DFT results

DFT-r2SCAN predicts that NiPt9Zn2 (space group P4/mmm) has a main component Vzz of the EFG tensor at Ni of 4.35 ×10²¹ V/m², a (Vxx − Vyy)/Vzz at the Ni site of 0.00, a magnitude of e²qQ/h at the Ni site of 17.0 MHz, a Ni NQR frequency ν_NQR (highest line) of 8.51 MHz, a main component Vzz of the EFG tensor at Zn of -0.09 ×10²¹ V/m² and a (Vxx − Vyy)/Vzz at the Zn site of 0.00.
r²SCAN+U+rVV10 shifted to the HSE06 gap predicts that Bi3Mn4O12(NO3) (space group P312) has a calculated energy difference ΔE (absorption onset minus band gap) of 0.26 eV, a photon energy hν at the 10 per micron onset of direct absorption of 3.04 eV, a direct-transition absorption coefficient α(589 nm) of 0.00 per μm and a photovoltaic efficiency limit of a 0.5 μm film from direct optical transitions of 9.7 %.